Within HSE, a vacancy of C next to a vacancy of C in 3C-SiC (F-43m) (3C polytype, charge +1, spin 1/2, about Cs symmetry, nucleus: C with 4 Si at 1.87 to 1.90 Å, 1.87 Å from the atom with the most spin, mean of 2 alike, the lower in isotropic coupling's size of 2 such) is found to have a smallest-magnitude principal value of the ¹³C hyperfine tensor of 9.00 MHz, an intermediate-magnitude principal value of the ¹³C hyperfine tensor of 9.40 MHz, a largest-magnitude principal value of the ¹³C hyperfine tensor of 15.5 MHz and a core-polarization correction to the ¹³C Fermi-contact hyperfine coupling of -1.78 MHz.

A substitutional Cl dopant in cubic diamond (C) (charge -2, spin 1/2, about Cs symmetry, nucleus: C with 4 C at 1.53 to 1.55 Å, 2.34 Å from the atom with the most spin, mean of 2 alike) was studied in HSE, where its smallest-magnitude principal value of the ¹³C hyperfine tensor equals 34.7 MHz, its intermediate-magnitude principal value of the ¹³C hyperfine tensor equals 34.9 MHz, its largest-magnitude principal value of the ¹³C hyperfine tensor equals 42.5 MHz and its core-polarization correction to the ¹³C Fermi-contact hyperfine coupling equals -1.59 MHz.